First-principles data

According to DFT-HSE06, Ti$_3$Pd$_4$In$_2$(10$\bar{1}$0) in #164 (3.8-Å-thick slab) (remark: doubtful: it includes the strain energy of another functional's geometry) has a surface energy per unit area of 1.5 J/m^2.
According to DFT-r2SCAN, a Zn$_\text{i}$ (q = 0) center in BaZn$_3$Ga in #107 (25-atom simulation cell) has a maximum host-atom displacement of 0.653 angstrom.
According to DFT-r2SCAN, an Y$_\text{Sc}$ center in K$_3$ScCl$_6$ in #148 (on 1 of 4 sublattice sites) has a ΔE$_{sub}$ of -0.7 eV.
According to TPSS, SrCO$_3$ in #11 has a m$_h$* (harmonic average over directions) of 2.055 mₑ.